{"compound": "Fr2AgCl6", "space_group": "Fm-3m", "system": "at 6 GPa", "method": "r2SCAN meta-GGA", "lattice constant a [Å]": 9.649, "density [g/cc]": 5.668, "mean nearest-neighbor separation [Å]": 2.638, "shortest Cl–neighbor distance in the first coordination shell [Å]": 2.417, "largest Cl–ligand distance in the first coordination shell [Å]": 2.417, "volumetric strain [%]": -20.09}